First-principles data

V_O defect in amorphous InGaZnO₄ generated with a cooling rate of 3 K/ps (168-atom model no. 2) was studied in HSE06 + transition-state theory with r2SCAN prefactors (remark: a learned potential made the glass; not checked against measurements; corrected for the glass's own relaxation), where its log10 of the effective defect diffusivity in cm²/s at 100 °C, Fermi level at the conduction band minimum, including trapping at charge 0 equals -20.6, its log10 of the effective defect diffusivity in cm²/s at 200 °C, Fermi level at the conduction band minimum, including trapping at charge 0 equals -16.1, its log10 of the effective defect diffusivity in cm²/s at 300 °C, Fermi level at the conduction band minimum, including trapping at charge 0 equals -13.2 and its log10 of the effective defect diffusivity in cm²/s at 400 °C, Fermi level at the conduction band minimum, including trapping at charge 0 equals -11.2.